Calculated properties

Calculations on a (100)-oriented film of HfGe₂BiO₈ (with a thickness of about 10 Å) with mBEEF yield a calculated band gap E_g of 0.00 eV. Calculations on the (010) surface of Bi₂O₃ (bismuth oxide) (Pbcn, No. 60) (10.4 Å thick film) with GGA-PBEsol yield a calculated band gap E_g of 2.28 eV. As measured, bulk Bi2O3 (tetragonal) has a band gap of 2.78 eV. With GGA-PBEsol, we obtain for a (001)-oriented film of ZrO₂ (zirconia) (thickness ~8 Å, Se replacing the outermost O atoms) a calculated band gap E_g of 0.77 eV. Calculations on Ni₅Ge (Cmmm, No. 65) with HISS yield a calculated band gap E_g of 0.00 eV. With HSE, we obtain for the (001) surface of Na₂AgCl₃ (I4/mmm, No. 139) (8.3 Å thick film) a calculated band gap E_g of 3.66 eV. Calculations on ordered NaBr₀.₅Cl₀.₅ (P4/mmm, No. 123) with WC yield a calculated band gap E_g of 4.48 eV. Calculations on a (001)-oriented film of Ni₄Al (thickness ~7 Å, In replacing the outermost Al atoms) with r²SCAN yield a calculated band gap E_g of 0.00 eV. With HSE, we obtain for the (001) surface of Ca₂MnN₃ (P-1, No. 2) (11.5 Å thick film) (remark: doubtful) a calculated band gap E_g of 0.87 eV. With HSE06+D3, we obtain for an atomically thin sheet of WMoSSe₃ (Pmc2₁, No. 26) (2 monolayers) a calculated band gap E_g of 1.85 eV. With HSE, we obtain for the (110) surface of MgScNi (P4/mmm, No. 123) (6.7 Å thick film) a calculated band gap E_g of 0.00 eV. With HISS, we obtain for the (100) surface of K₂CdGeSe₄ (I-42m, No. 121) (4.0 Å thick film) a calculated band gap E_g of 3.32 eV. Calculations on the (100) surface of YSeF (yttrium fluoroselenide) (P4/nmm, No. 129) (11.5 Å thick film) with HSEsol yield a calculated band gap E_g of 2.37 eV.